Calculated properties

pyrochlore Mn2O7Sc2, neutral vacancy on the scandium sublattice (V(Sc)), Sc-rich / r2SCAN+U / total magnetic moment change ΔM -3 μ_B
GeTe0.867Se0.133 (R3m), random alloy / HSE06 / energy of the lowest conduction band near the k-point (0.37, 0, 0.44) above the valence-band top 0.99 eV